Calculated properties

## β-Si3N4(10-10) with 4.5 NH2 and 4.5 NH per nm², after adsorbing 1.5 HCl per nm², 1.32 nm² cell
r2SCAN+rVV10 results
remark: from a provisional projection
ICOHP(H-N), mean for added H bonded to 1 N: -8.59 eV
mean ICOBI per H–N bond, added H with 1 N neighbours: 0.78